Simulation summary

Within PBEsol + dilute-defect thermodynamics, ZrSi [Cmcm] (0.2 at.% excess Si) (remark: the same calculation in r2SCAN missed its lab check on diffusion in compounds; a lower path may exist) is found to have a Q_eff for Zr interstitial-mediated diffusion, ∥ b, 300 °C (E_f + Em) of 11.00 eV.